formula, space group, theory, remark, E − E(Pmn21) [meV/atom]
2H-WTe2, P63/mmc, MACE-MPA-0 (machine-learned potential), doubtful: it includes the strain energy of another functional's geometry, 29.05
Ge2Si, I4/mmm, GGA-PBEsol, doubtful: it includes the strain energy of another functional's geometry, 327.7
CaMgF4, Cmcm, r²SCAN, doubtful: it includes the strain energy of another functional's geometry, -18.58